Relaxed structures from a DFT study of these cases:
- the reaction Y(HCOO)2* + F* + HCOOH(g) → Y(HCOO)3* + HF(g) at a top Y atom (originally bonded to 8 F) on YF3(010)
- the reaction Y(HCOO)3* → Y vacancy + Y(HCOO)3(g) at a top Y atom (originally bonded to 8 F) on YF3(010)
- the reaction Y* + 3 F* → Y vacancy + YF3(g) at a top Y atom (originally bonded to 8 F) on YF3(010)
- the reaction Y* + 3 F* + 3 HCOOH(g) → Y vacancy + Y(HCOO)3(g) + 3 HF(g) at a top Y atom (originally bonded to 8 F) on YF3(010)
- the etch reaction YF3(s) + 3 HCOOH(g) → Y(HCOO)3(g) + 3 HF(g) of bulk YF3 (Pnma)
- a top Y atom (originally bonded to 8 F) carrying 2 HCOO (the surface has 2 F fewer) on YF3(010)
- a top Y atom (originally bonded to 8 F) carrying 3 HCOO (the surface has 3 F fewer) on YF3(010)

They can include metastable forms and reference structures, such as a clean host or a free molecule. Learned potentials proposed many of the starting structures, and made any amorphous part.

A slab (C3F105H3O6Y36), relaxed in r2SCAN+rVV10 with the first 36 atoms held:
153
Lattice="13.0249 0 0 4.3416 12.7437 0 0 0 30" pbc="T T F"
F 1.567 1.014 6
F 5.909 1.014 6
F 10.25 1.014 6
F 4.946 4.2 6
F 9.287 4.2 6
F 13.629 4.2 6
F 5.909 7.386 6
F 10.25 7.386 6
F 14.592 7.386 6
F 4.946 10.572 6
F 9.287 10.572 6
F 13.629 10.572 6
F 3.89 0.137 7.216
F 8.231 0.137 7.216
F 12.573 0.137 7.216
F 2.623 3.323 7.216
F 6.965 3.323 7.216
F 11.306 3.323 7.216
F 3.889 6.509 7.216
F 8.231 6.509 7.216
F 12.573 6.509 7.216
F 6.965 9.695 7.216
F 11.306 9.695 7.216
F 15.648 9.695 7.216
Y 4.694 2.387 7.258
Y 9.035 2.386 7.258
Y 13.377 2.387 7.258
Y 6.161 5.572 7.258
Y 10.502 5.572 7.258
Y 14.844 5.572 7.258
Y 4.694 8.758 7.258
Y 9.035 8.758 7.258
Y 13.377 8.758 7.258
Y 6.161 11.944 7.258
Y 10.502 11.944 7.258
Y 14.844 11.944 7.258
F 1.62 1.063 8.568
F 5.961 1.059 8.568
F 10.302 1.058 8.569
F 4.9 4.245 8.572
F 9.238 4.245 8.578
F 13.578 4.244 8.573
F 5.957 7.42 8.578
F 10.302 7.426 8.579
F 14.64 7.427 8.573
F 4.896 10.614 8.57
F 9.232 10.615 8.567
F 13.577 10.611 8.575
F 8.163 2.148 9.393
F 12.499 2.145 9.391
F 3.819 2.152 9.391
F 2.7 5.331 9.39
F 7.04 5.323 9.408
F 11.381 5.33 9.399
F 3.822 8.512 9.383
F 8.154 8.508 9.384
F 12.503 8.507 9.396
F 7.026 11.702 9.378
F 11.373 11.691 9.386
F 15.721 11.699 9.379
Y 2.459 0.839 10.673
Y 6.801 0.825 10.671
Y 11.139 0.824 10.673
F 1.78 3.048 10.693
F 6.139 3.043 10.689
F 10.473 3.042 10.696
Y 4.073 4.026 10.689
Y 8.401 4.025 10.706
Y 12.732 4.019 10.685
F 4.72 6.235 10.698
F 9.072 6.23 10.71
F 13.404 6.222 10.706
Y 2.459 7.216 10.682
Y 6.803 7.19 10.705
Y 11.154 7.205 10.708
F 6.146 9.417 10.692
F 10.475 9.413 10.698
F 14.833 9.423 10.677
Y 4.055 10.39 10.676
Y 8.382 10.393 10.662
Y 12.737 10.377 10.703
F 4.712 12.612 10.675
F 9.047 12.611 10.665
F 13.4 12.598 10.678
F 8.201 8.505 11.949
F 8.161 2.129 11.966
F 12.492 2.136 11.979
F 3.801 2.151 11.978
F 2.679 5.316 11.956
F 7.057 5.316 12.015
F 11.357 5.297 11.986
F 3.849 8.51 11.962
F 12.526 8.501 11.98
F 7.012 11.707 11.955
F 11.366 11.7 11.963
F 15.712 11.689 11.96
F 5.938 1.046 12.777
F 10.299 1.036 12.786
F 1.611 1.057 12.79
F 13.545 4.23 12.845
F 4.891 4.251 12.809
F 6.016 7.431 12.825
F 14.692 7.455 12.808
F 4.875 10.628 12.792
F 13.573 10.599 12.811
F 9.186 10.654 12.774
F 9.24 4.214 12.874
F 10.37 7.424 12.862
F 12.639 6.485 14.043
Y 9.015 8.783 14.048
F 11.261 9.746 14.049
F 8.204 0.141 14.12
F 12.567 0.145 14.131
Y 8.991 2.316 14.079
Y 13.353 2.349 14.082
Y 4.671 2.385 14.097
F 6.917 3.237 14.141
Y 14.911 5.587 14.053
F 3.934 6.509 14.13
F 8.347 6.547 14.142
Y 4.696 8.755 14.096
F 6.967 9.726 14.108
Y 6.157 11.939 14.097
Y 10.485 11.942 14.092
Y 14.85 11.914 14.096
F 3.866 0.135 14.152
F 2.531 3.309 14.159
F 11.263 3.271 14.186
Y 10.579 5.543 14.154
Y 6.206 5.561 14.227
Y 13.35 8.741 14.212
F 15.651 9.688 14.192
F 4.82 4.17 15.343
F 1.536 1.013 15.371
F 5.884 1 15.366
F 10.223 0.981 15.363
F 14.671 7.294 15.372
F 5.914 7.464 15.373
F 4.958 10.58 15.363
F 9.286 10.552 15.37
F 13.628 10.638 15.373
O 9.155 4.12 15.566
O 13.605 4.241 15.592
O 10.225 7.508 15.593
O 11.671 5.181 16.227
O 12.216 8.321 16.219
O 7.283 5.129 16.261
C 8.366 4.589 16.471
C 12.804 4.755 16.459
C 11.077 7.934 16.465
H 8.717 4.488 17.51
H 13.186 4.809 17.489
H 10.726 7.942 17.508

A slab (C3F105H3O6Y36), relaxed in r2SCAN+rVV10 with the first 36 atoms held:
153
Lattice="13.0249 0 0 4.3416 12.7437 0 0 0 30" pbc="T T F"
F 1.567 1.014 6
F 5.909 1.014 6
F 10.25 1.014 6
F 4.946 4.2 6
F 9.287 4.2 6
F 13.629 4.2 6
F 5.909 7.386 6
F 10.25 7.386 6
F 14.592 7.386 6
F 4.946 10.572 6
F 9.287 10.572 6
F 13.629 10.572 6
F 3.89 0.137 7.216
F 8.231 0.137 7.216
F 12.573 0.137 7.216
F 2.623 3.323 7.216
F 6.965 3.323 7.216
F 11.306 3.323 7.216
F 3.889 6.509 7.216
F 8.231 6.509 7.216
F 12.573 6.509 7.216
F 6.965 9.695 7.216
F 11.306 9.695 7.216
F 15.648 9.695 7.216
Y 4.694 2.387 7.258
Y 9.035 2.386 7.258
Y 13.377 2.387 7.258
Y 6.161 5.572 7.258
Y 10.502 5.572 7.258
Y 14.844 5.572 7.258
Y 4.694 8.758 7.258
Y 9.035 8.758 7.258
Y 13.377 8.758 7.258
Y 6.161 11.944 7.258
Y 10.502 11.944 7.258
Y 14.844 11.944 7.258
F 1.618 1.063 8.57
F 5.962 1.06 8.57
F 10.3 1.058 8.57
F 4.898 4.245 8.569
F 9.242 4.241 8.582
F 13.576 4.242 8.575
F 5.962 7.424 8.571
F 10.3 7.424 8.581
F 14.639 7.428 8.573
F 4.897 10.613 8.569
F 9.23 10.618 8.567
F 13.575 10.61 8.575
F 3.818 2.15 9.39
F 8.163 2.148 9.398
F 12.498 2.142 9.397
F 2.699 5.335 9.383
F 7.045 5.321 9.401
F 11.38 5.328 9.401
F 3.825 8.509 9.383
F 8.161 8.514 9.379
F 12.498 8.505 9.399
F 7.027 11.707 9.382
F 11.366 11.691 9.392
F 15.726 11.699 9.377
Y 2.457 0.845 10.681
Y 6.804 0.83 10.68
Y 11.13 0.82 10.681
F 1.78 3.049 10.688
F 10.477 3.041 10.695
F 6.136 3.051 10.696
Y 4.061 4.025 10.674
Y 8.413 4.011 10.72
Y 12.727 4.014 10.69
F 4.723 6.233 10.693
F 9.067 6.231 10.71
F 13.4 6.218 10.708
Y 6.812 7.2 10.674
Y 11.15 7.198 10.714
Y 15.478 7.218 10.682
F 6.15 9.421 10.679
F 10.47 9.414 10.704
F 14.826 9.417 10.67
Y 4.059 10.388 10.674
Y 8.386 10.404 10.664
Y 12.731 10.374 10.706
F 4.715 12.612 10.688
F 9.045 12.619 10.674
F 13.398 12.59 10.671
F 2.663 5.314 11.945
F 8.195 8.515 11.946
F 15.713 11.67 11.949
F 8.157 2.121 11.979
F 12.481 2.132 11.99
F 3.807 2.166 11.983
F 7.048 5.329 11.986
F 11.358 5.292 11.994
F 3.841 8.51 11.963
F 12.51 8.493 11.987
F 7.008 11.713 11.961
F 11.369 11.708 11.975
F 10.286 1.018 12.782
F 1.627 1.086 12.801
F 5.941 1.058 12.789
F 4.861 4.277 12.798
F 6.002 7.445 12.793
F 14.68 7.453 12.804
F 4.889 10.606 12.791
F 13.574 10.583 12.808
F 9.182 10.67 12.779
F 9.231 4.211 12.891
F 13.551 4.203 12.855
F 10.343 7.41 12.868
Y 14.895 5.584 14.046
Y 9.019 8.799 14.046
F 12.617 0.102 14.073
Y 13.325 2.333 14.098
Y 4.69 2.408 14.107
F 6.914 3.32 14.078
Y 6.195 5.577 14.096
F 3.934 6.501 14.093
F 12.636 6.475 14.053
Y 4.699 8.751 14.102
F 6.96 9.704 14.125
F 11.256 9.75 14.054
Y 6.156 11.944 14.096
Y 14.873 11.892 14.085
Y 10.49 11.957 14.106
F 8.22 0.114 14.163
F 3.859 0.157 14.156
Y 8.979 2.288 14.158
F 2.577 3.341 14.208
F 11.246 3.271 14.234
Y 10.56 5.547 14.182
F 8.272 6.58 14.164
Y 13.345 8.734 14.216
F 15.669 9.665 14.186
F 10.38 0.937 15.314
F 1.515 1.013 15.382
F 5.873 1.024 15.356
F 4.964 4.226 15.372
F 14.68 7.287 15.37
F 5.913 7.379 15.371
F 4.962 10.569 15.367
F 9.278 10.569 15.371
F 13.655 10.611 15.371
O 9.081 4.36 15.524
O 13.599 4.233 15.595
O 10.22 7.534 15.589
O 11.67 5.172 16.248
O 12.219 8.315 16.225
O 8.401 2.501 16.477
C 12.807 4.75 16.468
C 11.071 7.949 16.465
C 8.734 3.687 16.562
H 8.73 4.207 17.531
H 13.2 4.81 17.494
H 10.715 7.966 17.505

A slab (C3F105H3O6Y36), relaxed in r2SCAN+rVV10 with the first 36 atoms held:
153
Lattice="13.0249 0 0 4.3416 12.7437 0 0 0 30" pbc="T T F"
F 1.567 1.014 6
F 5.909 1.014 6
F 10.25 1.014 6
F 4.946 4.2 6
F 9.287 4.2 6
F 13.629 4.2 6
F 5.909 7.386 6
F 10.25 7.386 6
F 14.592 7.386 6
F 4.946 10.572 6
F 9.287 10.572 6
F 13.629 10.572 6
F 3.89 0.137 7.216
F 8.231 0.137 7.216
F 12.573 0.137 7.216
F 2.623 3.323 7.216
F 6.965 3.323 7.216
F 11.306 3.323 7.216
F 3.889 6.509 7.216
F 8.231 6.509 7.216
F 12.573 6.509 7.216
F 6.965 9.695 7.216
F 11.306 9.695 7.216
F 15.648 9.695 7.216
Y 4.694 2.387 7.258
Y 9.035 2.386 7.258
Y 13.377 2.387 7.258
Y 6.161 5.572 7.258
Y 10.502 5.572 7.258
Y 14.844 5.572 7.258
Y 4.694 8.758 7.258
Y 9.035 8.758 7.258
Y 13.377 8.758 7.258
Y 6.161 11.944 7.258
Y 10.502 11.944 7.258
Y 14.844 11.944 7.258
F 1.621 1.062 8.569
F 5.96 1.06 8.566
F 10.304 1.058 8.568
F 4.899 4.245 8.573
F 9.24 4.245 8.579
F 13.576 4.246 8.572
F 5.958 7.421 8.579
F 10.299 7.426 8.58
F 14.642 7.427 8.572
F 4.895 10.615 8.569
F 9.232 10.612 8.571
F 13.577 10.611 8.569
F 8.162 2.149 9.389
F 12.501 2.148 9.389
F 3.82 2.152 9.392
F 2.697 5.327 9.39
F 7.041 5.324 9.409
F 11.38 5.336 9.402
F 3.819 8.516 9.38
F 8.157 8.504 9.393
F 12.501 8.505 9.394
F 7.028 11.697 9.384
F 11.375 11.695 9.377
F 15.719 11.696 9.38
Y 2.465 0.834 10.673
Y 6.8 0.828 10.666
Y 11.144 0.825 10.673
F 1.78 3.049 10.696
F 6.141 3.045 10.691
F 10.476 3.042 10.693
Y 4.071 4.027 10.693
Y 8.401 4.022 10.708
Y 12.732 4.025 10.683
F 4.715 6.236 10.693
F 9.07 6.229 10.713
F 13.403 6.231 10.711
Y 2.468 7.211 10.673
Y 6.806 7.189 10.715
Y 11.133 7.209 10.717
F 6.143 9.414 10.695
F 10.479 9.416 10.687
F 14.826 9.418 10.68
Y 4.058 10.391 10.677
Y 8.385 10.38 10.682
Y 12.735 10.387 10.676
F 4.711 12.614 10.674
F 9.052 12.606 10.669
F 13.404 12.599 10.667
F 8.171 2.117 11.959
F 12.495 2.143 11.975
F 3.804 2.156 11.974
F 2.672 5.321 11.966
F 7.062 5.311 12.014
F 11.353 5.305 11.985
F 3.85 8.509 11.958
F 8.183 8.498 11.977
F 12.517 8.519 11.973
F 7.024 11.704 11.964
F 11.376 11.697 11.954
F 15.71 11.686 11.961
F 10.306 1.022 12.79
F 1.608 1.051 12.784
F 5.95 1.058 12.765
F 13.532 4.247 12.849
F 4.89 4.266 12.81
F 5.998 7.408 12.83
F 14.686 7.459 12.796
F 4.871 10.64 12.786
F 9.219 10.626 12.778
F 13.573 10.612 12.797
F 9.247 4.195 12.873
F 10.364 7.441 12.887
F 12.629 6.514 14.043
F 8.229 0.111 14.126
F 3.86 0.181 14.125
F 12.564 0.15 14.129
Y 8.995 2.3 14.076
Y 13.362 2.35 14.074
Y 4.674 2.393 14.09
F 6.924 3.24 14.13
F 2.53 3.323 14.142
Y 14.888 5.596 14.068
Y 4.706 8.76 14.094
Y 8.983 8.786 14.144
Y 13.362 8.754 14.105
F 6.932 9.736 14.1
F 15.639 9.671 14.147
Y 6.163 11.94 14.103
Y 14.862 11.905 14.105
Y 10.489 11.956 14.077
F 11.266 3.247 14.185
Y 10.587 5.528 14.156
Y 6.22 5.556 14.239
F 3.87 6.54 14.16
F 8.354 6.496 14.153
F 11.304 9.718 14.173
F 5.904 1.016 15.347
F 4.82 4.173 15.343
F 9.264 10.681 15.328
F 1.535 1.017 15.37
F 10.226 0.959 15.372
F 14.54 7.347 15.393
F 5.877 7.438 15.368
F 4.917 10.596 15.351
F 13.642 10.555 15.379
O 9.153 4.072 15.579
O 13.625 4.231 15.59
O 10.4 7.404 15.563
O 11.663 5.089 16.245
O 7.281 5.082 16.277
C 8.339 4.493 16.486
C 12.795 4.672 16.475
O 8.578 8.263 16.454
C 9.61 7.599 16.568
H 8.643 4.302 17.527
H 13.157 4.658 17.514
H 9.898 7.153 17.532
